* zero-bias MIM junction of FE Hf₀.₅Zr₀.₅O₂(001) (Pca2_1) with Mo(110) on both sides, 8-cation-layer monodomain film, cation-ordered, sharp interfaces, bcc Mo electrodes strained to the film lattice, 1/6 excess O per terminal cation at the top interface, P referenced to cubic fluorite and directed toward the top electrode: PBEsol on r2SCAN+rVV10 geometries (remark: not checked against measurements; includes any change in the interface's reconstruction) energy change from the stoichiometric interface (relative to O2 at 0 K, uncorrected) -4.22 eV per O added
* InGaZnO₄ in a low-density amorphous state at 4.75 g/cm³, Ga atom (bonded to 4 O; 3.95 Å from the defect) at an O vacancy holding two H (charge 0; as two H on metals; the missing O was bonded to 1 In, 1 Ga and 1 Zn; nearest metals Ga at 2.0 Å, Zn at 2.2 Å, In at 2.2 Å, Ga at 3.0 Å and Zn at 3.7 Å): r²SCAN (remark: such values missed their lab check; a learned potential made the glass; the sign means little, as η is near 1) quadrupole coupling C_Q of ⁷¹Ga 9.0 MHz, field-gradient asymmetry η 0.94
* (101)-oriented alpha-cristobalite SiO₂ with a silanol number of 4.9 OH/nm2 (all single silanols), reaction O-SiHCl2* + NH2 → O-SiCl2* + NH3 (hydrogen abstraction by a radical; following O-H* + SiHCl3 → O-SiHCl2* + HCl; the grafted Si is bonded to one O of the surface), in-plane supercell area of 1.63 nm²: r2SCAN+rVV10 (remark: no other adsorption site was searched) zero-point correction to the adsorption energy before reaction 0.01 eV
* uncovered (0001) face of ruthenium, N atom (bonded to 3 C, and to Ru of the surface) of intact adsorbed NMe3, coverage 0.99 × 10¹⁴ cm⁻²: r2SCAN on r2SCAN+rVV10 geometries Bader charge of N (ground state) -1.09 e, Bader charge of N (with the core hole, counting its charge) -1.12 e, adsorbate's gain of Bader electrons with the core hole (which overstates the charge transfer) 0.41
* diamond (C), titanium interstitial defect (Tiᵢ): HSE (remark: a lower state may be missing; not converged with the cell's size; less sure for a partly filled d or f shell; the host's gap may be too narrow; this method missed its lab check) transition level above valence band (+2/+1) 0.62 eV, transition level below conduction band (+2/+1) 4.68 eV, transition level above valence band (+1/0) 1.08 eV, transition level below conduction band (+1/0) 4.22 eV
* gas-phase reaction Al(N(CH3)2)2(MeCp) → Al(N(CH3)2)(CH3N)(MeCp) + CH3: a collision-limit estimate on ωB97M(2)//PBE0-D3(BJ) with Lindemann falloff (remark: not checked against measurements) log10 of an upper bound on the rate constant in s⁻¹ (300 °C, in 100 Pa of N2) -12.6
* a vacancy of O at the head-to-tail 90° domain wall on (011) in polar orthorhombic (Pca21) HfO2, a twin that exchanges b and c, by the operation (a,c,b), charge +2, defect at (0.25, 0.75, 0.75) of the non-polar parent's cell, 3-fold O site, one defect per 74 Å² of wall: r2SCAN on r2SCAN+rVV10 geometries (remark: not checked against measurements; the periodic cell distorts the wall's potential step; a lower state, in which the wall leaves or distant rows reverse, isn't counted; the wall slides freely from some places; uncorrected for its images' field, which can attract the wall) binding energy to the wall (positive if they attract) 0.809 eV
* CH₃C(CH₃)NH* → CH₃C(CH₃)N* + H* on Mo(321): optB88-vdW//rev-vdW-DF2 (remark: not checked against measurements) reaction energy (each species adsorbed separately) -0.72 eV
* acetone adsorbed on fluorinated α-Al2O3(0001), with 15.3 bridging F per nm², molecular adsorbate, areal density 0.73 nm⁻²: ωB97M-V//r2SCAN+rVV10 (remark: not checked against measurements) adsorption energy (negative if bound) -0.35 eV
* one adsorbed Mo atom on the bare (100) surface of MgO: GGA-PBEsol (remark: the same calculation in r2SCAN+rVV10 missed its lab check on metal adatoms) adsorption energy from the free atom (negative if bound) -0.592 eV
* c-Si, defect pair of sulfur on a lattice site and tellurium on a lattice site (S(Si)–Te(Si)), charge 0, atom: S with 3 Si at 2.31 Å, part of the defect: r2SCAN ΔSCF (remark: such values missed their lab check, which had only other elements; one k-point can split like atoms by about 0.3 eV; less sure, as charge may have moved towards the hole) core-level S 2p binding-energy shift (relative to S on Si's site at charge 0) -0.75 eV, final-state (screening) part of the S 2p shift (relative to S on Si's site at charge 0) 0.15 eV
* pair of neutral Cl and Nb atoms in vacuum, lowest unrestricted SCF solution located: scalar-relativistic r2SCAN expectation value of S² (2 Å apart) 6.01
* In-Ga-O in the amorphous phase (In:Ga at. ratio 3:1), O atom (bonded to 3 In and 1 Ga; 3.07 Å from the defect) at interstitial H (charge -1; as a hydroxyl; nearest metals In at 2.6 Å, In at 2.6 Å, In at 2.7 Å, Ga at 2.8 Å and Ga at 2.9 Å): r²SCAN (remark: such values missed their lab check; a learned potential made the glass; it may ionize in a larger cell; metals trap two of the electrons, and in HSE06 such forms are almost never as stable as charge +1) quadrupole coupling C_Q of ¹⁷O -2.51 MHz, field-gradient asymmetry η 0.49
* Ga-Zn-O in the amorphous phase (Ga:Zn at. ratio 5:1), O atom (bonded to 3 Ga; 3.33 Å from the defect) at interstitial H (charge -1; as H on metal; nearest metals Zn at 1.7 Å, Ga at 1.7 Å, Zn at 3.1 Å, Ga at 3.2 Å and Zn at 3.2 Å): LAK on r2SCAN geometries (remark: such values missed their lab check; a learned potential made the glass; usually not the lowest form at this charge; includes a lasting rearrangement of the glass) quadrupole coupling C_Q of ¹⁷O 5.79 MHz
* gas-phase reaction WI3 → WI2 + I: a collision-limit estimate on ωB97M(2)//PBE0-D3(BJ) (remark: not checked against measurements) log10 of an upper bound on the high-pressure rate constant in s⁻¹ (200 °C) -16.1, log10 of an upper bound on the high-pressure rate constant in s⁻¹ (300 °C) -10.3, log10 of an upper bound on the high-pressure rate constant in s⁻¹ (400 °C) -6.2
* As substituting for Si at the coincidence interface of tetragonal WSi₂(110) with Ti-terminated TiN(111), one solute atom per 0.71 nm², with TiN strained 1.2% and 0.4% to fit a 4:9 surface-cell match at 0.2° rotation: r²SCAN (remark: this method missed its lab check; an idealized interface, with no sites tried inside the TiN; the conductor would break within itself first) Rice-Wang change in the work of separation per solute atom (negative if embrittling) (solute on the TiN fracture surface) -1.64 eV, change in the work of separation per area (solute on the TiN fracture surface) -0.37 J/m²
* aqueous-phase reaction between HF and GaCl₂(PH₂)(H₂O) forming PH₃ and GaFCl₂(H₂O), 1 mol dm⁻³ in pure water, undissociated forms, no explicit solvent: DLPNO-CCSD(T)/CBS//B3LYP-D4 plus ωB97M-V/SMD solvation (remark: checked against only a few measurements; the continuum hydrates HF too weakly) Gibbs energy of reaction at 25 °C -40.7 kJ/mol
* one O2 molecule on free-standing monolayer 1H-WS2 with two S vacancies, one in each face and as close as they can be: HSE06-D3(BJ) on r2SCAN+rVV10 geometries (remark: r2SCAN+rVV10 missed its lab check on the few such cases measured; one such state, which may not be the lowest) energy relative to the free gas (dissociated and chemisorbed) -8.82 eV
* gaseous TaCl3(NH2), name: amidotrichlorotantalum: binary-encounter-Bethe (BEB) theory on Hartree-Fock orbitals with an ωB97M-V threshold (remark: not checked against measurements; Hartree-Fock's electronic state may differ from DFT's) peak total electron-impact ionization cross section 15.7 Å², electron energy at the peak of the ionization cross section 72 eV
* surface decomposition of SiH₂N(CH₃)₂* to SiHN(CH₃)₂* + H* on the Si termination of tetragonal-phase MoSi₂(112): RPBE//rev-vdW-DF2 (remark: not checked against measurements; the surface itself rearranges) reaction energy (each species adsorbed separately) -0.20 eV
* dissociative (e,2e) reaction of gas-phase IrO₂F leading to neutral IrO₂ and the F⁺ ion: CCSD(T)//ωB97X-D3(BJ) (remark: not checked against measurements; some of this molecule's thresholds have a large triples correction) thermochemical threshold energy at 0 K 21.39 eV
* decomposition of surface-bound CCHCHCC to surface-bound CHCHC and C2 on aluminum-terminated RuAl(100): r2SCAN+rVV10//rev-vdW-DF2 (remark: the same calculation in rev-vdW-DF2 missed its lab check) activation barrier from the adsorbed reactant 1.00 eV
* 4H-SiC, tellurium-for-carbon substitution (Te(C)), 4H structure, k site of the C sublattice, charge state 0, n_def = 1e20 cm⁻³: HSE06 (partly with r2SCAN force constants) + T-matrix and Boltzmann transport (remark: the same calculation in r2SCAN missed its lab check; from a small supercell, whose images affect the defect strongly) mean phonon-defect scattering rate from the force-constant change alone (2 THz) 0.12 ns⁻¹, mean phonon-defect scattering rate from the force-constant change alone (3 THz) 0.68 ns⁻¹, mean phonon-defect scattering rate from the force-constant change alone (4 THz) 2.7 ns⁻¹, mean phonon-defect scattering rate from the force-constant change alone (6 THz) 67 ns⁻¹, mean phonon-defect scattering rate from the force-constant change alone (8 THz) 160 ns⁻¹, mean phonon-defect scattering rate from the force-constant change alone (12 THz) 120 ns⁻¹
* rearranged form of amorphous Si3N4 with F and NH, after replacing 1.7 N per nm² by 3 F each, surface area of 1.16 nm² per cell: r2SCAN+rVV10 (remark: a rebuilt layer, which a real surface needn't reach; from a provisional projection; one patch of a glass that a learned potential made) mean ICOHP of the intact back bonds to N before the modification (surface Si bonded to 1 F of the added atoms) -7.79 eV, mean ICOHP of the intact back bonds to N after the modification (surface Si bonded to 1 F of the added atoms) -8.04 eV